Within r²SCAN, Zr3NiAuCuAl3 (P-6) is found to have a density of states within about 0.2 eV of the Fermi level of 0.413 states/eV per atom. Within HSE, Al$_{3}$NAs$_{2}$ (I$\bar{4}$m2, No. 119) (-1.5% uniaxial strain along [110]) is found to have a computed smallest direct gap of 0.858 eV. ZnGa2SiAs4 (I-42m) (+2% biaxial strain in the (100) plane, other dimensions held) was studied in GGA-PBEsol, where its lowest optical phonon at the zone centre (negative if imaginary) equals 76.17 cm⁻¹. Within GGA-PBEsol, Ge$_{3}$C (P$\bar{6}$m2, No. 187) (remark: without LO-TO splitting) is found to have a top optical phonon of 796 cm-1.